{"formula": "the aqueous cleavage of the Si-O bond of SiF-O at a corner of the cage Si4O6, whose other corners bear H (a cluster model of SiO2) by HF with H3O⁺", "case": "3 further explicit waters, etchant at 1 mol/L, its parts already together, associative path", "xc": "PBE0-D3(BJ)/SMD//B3LYP-D4", "remark": "this method missed its lab check; in ωB97M-V/SMD it lies below a neighboring minimum, so is no barrier from that side", "ΔG(separated reactants → TS2) for Si–O bond cleavage with transfer of hydrogen at 25 °C [kJ/mol]": 23.6}
{"formula": "tungsten mononitride", "sg": "Pm-3m", "case": "H interstitial migration, H surrounded by 3 N and 3 W at the rate-determining saddle point for three-dimensional diffusion", "xc": "r2SCAN", "lower H vibrational frequency ħω normal to the jump path in a rigid host lattice [meV]": 76, "energy ħω of the higher of the two H modes transverse to the diffusion path (frozen lattice) [meV]": 107}
{"formula": "wurtzite gallium(III) nitride", "sg": "P6_3mc", "case": "Ti interstitial defect, charge +1, spin 3/2, about C3v symmetry, nucleus: Ti with 6 N at 2.18 to 2.38 Å and 6 Ga at 2.34 to 2.56 Å, part of the defect and with the most spin", "xc": "PBEsol on HSE06 geometries", "remark": "the ground state is unsure", "site spin magnetisation (Voronoi-cell integration) [electrons]": 1.643}
{"formula": "two-atom system of uncharged Cr and Te in free space", "case": "lowest-energy electronic solution found, vs. two non-interacting atoms", "xc": "scalar-relativistic Hartree-Fock", "remark": "not checked against measurements", "pair potential V(r) at r = 2.2 Å [eV]": 0.423}
{"formula": "(101) surface of α-cristobalite SiO2 with a single-silanol density of 4.9 nm⁻²", "case": "surface O atom (bonded to Si, and to Al of the adsorbate; 0.4 Å below the adsorbate-free surface's top heavy atom) beside the adsorbed product of the step O-AlCl2* + H2O → O-AlCl(OH)* + HCl (earlier: AlCl3 monomer binds at O-H and loses Cl as HCl), coverage 0.61 × 10¹⁴ cm⁻²", "xc": "PBEsol ΔSCF on r2SCAN+rVV10 geometries", "remark": "its lab check passed, but had no case like this; the product may have lower forms", "O 1s binding energy (referenced to the vacuum level of the adsorbate-free surface, calibrated to one measured line) [eV]": 537.10, "O 1s binding energy shift relative to the substrate peak [eV]": -0.84}
{"formula": "bare Cu(111)", "case": "ordered monolayer of the phosphonic acid C10H6F17O3P (R-PO(OH)2 → RPO3H* + ½ H2, R = 1H,1H,2H,2H-perfluorodecyl), 3.64 molecules per nm², 2 per cell", "xc": "rev-vdW-DF2", "remark": "not checked against measurements", "monolayer formation energy per molecule from the uncoated substrate and the vapor (negative values favorable) [eV]": -1.96, "reaction energy per unit area relative to the uncoated surface and gas-phase molecules (negative = favorable) [eV/nm²]": -7.1, "work function of the bare surface [eV]": 5.05}
{"formula": "the fifth intermediate in the aqueous cleavage of the Si-N bond of Si(NH2)3-N(SiH3)2 (a cluster model of silicon nitride) by H3PO4 with H3O⁺", "case": "3 further explicit waters, etchant at 1 mol/L, its parts already together, associative path; at this point: adduct", "xc": "ωB97M-V/SMD//B3LYP-D4", "Wiberg bond order between the central Si and the leaving N": 0.46, "intrinsic atomic orbital (IAO) charge on the Si center [e]": 1.72, "IAO-derived partial atomic charge on the N being displaced [e]": -1.09}
{"formula": "dissociative attachment process e + GeCl2I → I + GeCl2⁻ in the gas phase", "xc": "r2SCAN-D4//ωB97X-D3(BJ)", "remark": "not checked against measurements", "thermochemical onset at 0 K [eV]": -0.53}
{"formula": "gaseous Ti(MeCp)Cl3", "case": "name: trichloro(methylcyclopentadienyl)titanium", "xc": "B2GP-PLYP-D3(BJ)//ωB97X-D3(BJ)", "remark": "not checked against measurements", "IE_v [eV]": 9.41, "adiabatic ionization potential [eV]": 8.99, "vertical electron affinity (VEA) [eV]": 1.32, "adiabatic electron affinity [eV]": 1.82, "vertical detachment energy (VDE) of the anion [eV]": 2.10}
{"formula": "atomic O adsorbed on 4H-SiC(0001), with one H on each top Si atom", "case": "coverage of 1.02 × 10¹⁴ cm⁻²", "xc": "r2SCAN+rVV10", "remark": "at best metastable, as a reacted form is lower in r2SCAN+rVV10; a bond of the surface opens", "shortest O_ads–Si_surf bond distance [Å]": 1.61, "shortest O_ads–C_surf bond distance [Å]": 1.48}
{"formula": "the Mo-terminated A15 Mo3Al(001) / 7 atomic planes of N-terminated rock-salt TiN(111) / Mo-terminated A15 Mo3Al(001) junction", "case": "listed from the bottom up, matched at 3:10:3 surface cells, strained by up to 3.1%, close-packed rows parallel", "xc": "r2SCAN", "remark": "this method missed its lab check; an idealized interface; a lower structure may exist", "Wad (TiN/upper Mo3Al) [J/m²]": 3.77}
{"formula": "amorphous Si3N4 with 4.3×10¹⁴ cm⁻² NH2 and 4.3×10¹⁴ cm⁻² NH", "case": "reaction [C2H3O2]* + HfCpCl3 → Cl* + [C2H3O2]Hf(C5H5)Cl2 (HfCpCl3 = trichloro(cyclopentadienyl)hafnium) at a full inhibitor layer of acetic acid (bound by AcOH + NH2* → C2H3O2* + NH3; 4.3 per nm²), less one molecule per cell,, 1.16 nm² supercell", "xc": "rev-vdW-DF2//r2SCAN+rVV10", "remark": "not checked against measurements; its edge-sharing tetrahedra may be unusually reactive; one patch of a glass that a learned potential made; the slab has a lower form", "ETS relative to the separated reactants [eV]": 0.74, "reaction barrier from the adsorbed state [eV]": 1.91, "energy change of reaction from isolated reactants to adsorbed products [eV]": -0.69, "reaction energy from the separated reactants to the separated products [eV]": 0.08}
{"formula": "isolated neutral S–S atom pair", "case": "head-on approach along the lowest potential curve found, at the stated c.m. energy", "xc": "scalar-relativistic PBE0", "remark": "not checked against measurements", "minimum interatomic separation R_min in a collision at 1 eV [Å]": 1.478, "minimum interatomic separation R_min in a collision at 3 eV [Å]": 1.433, "minimum interatomic separation R_min in a collision at 10 eV [Å]": 1.325, "minimum interatomic separation R_min in a collision at 30 eV [Å]": 1.163, "minimum interatomic separation R_min in a collision at 100 eV [Å]": 0.918, "minimum interatomic separation R_min in a collision at 300 eV [Å]": 0.651}
{"formula": "Ru (0001), bare", "case": "reaction MoCl5 → MoCl5* (between the inhibitors) at a full inhibitor layer of ethanol (bound by EtOH → C2H5O* + ½ H2; 5.7 per nm²), 1.57 nm² supercell", "xc": "r2SCAN+rVV10", "remark": "not checked against measurements; the adsorbed precursor is ionized, so this holds only at about one per cell; the inhibitors move aside, over an unknown barrier; the top may be a constrained point on the way into the layer", "reaction barrier from the adsorbed state [eV]": 0.22}
{"formula": "the reaction CH3OH* → CH2OH* + H* on Ru/Si-terminated CsCl-type RuSi(110)", "xc": "harmonic transition-state theory on rev-vdW-DF2", "remark": "this method missed its lab check on barriers", "base-10 logarithm of the forward reaction rate constant in s⁻¹ at 200 °C": 2.2, "base-10 logarithm of the forward reaction rate constant in s⁻¹ at 300 °C": 4.0, "base-10 logarithm of the forward reaction rate constant in s⁻¹ at 400 °C": 5.3, "log10 of the site-normalized backward rate constant in s⁻¹ at unit coverages, 300 °C": 8.1, "log10 γ at 300 °C, γ = reaction probability per gas-surface collision": -7.4}
{"formula": "bare Mo(110) versus α-cristobalite SiO2(101) with 4.9 NH2 per nm²", "case": "initial uptake of MoCl5 after the inhibitor aniline (100 Pa; a full layer wherever it stays), precursor at 10 Pa", "xc": "transition-state theory on r2SCAN+rVV10 (no better than guessing on published processes)", "remark": "this method missed its lab check on sticking probabilities; first steps on ideal surfaces, not a film's selectivity; the limits are for a further step that takes 1 s or no time; the slab has a lower form; this approach missed its lab check on selectivity", "lower limit of log10 of the uptake rate on Mo(110) over that on aminated cristobalite (400 °C)": -1.8, "lower limit of log10 of the uptake rate on Mo(110) over that on aminated cristobalite (550 °C)": -2.2, "upper limit of log10 of the uptake rate on Mo(110) over that on aminated cristobalite (400 °C)": 0.0, "upper limit of log10 of the uptake rate on Mo(110) over that on aminated cristobalite (550 °C)": 0.1}